Calculated properties

- monoclinic Ba₂AcUO₆ (P2₁/c, No. 14): r²SCAN+U net magnetic moment 0.10 μB/atom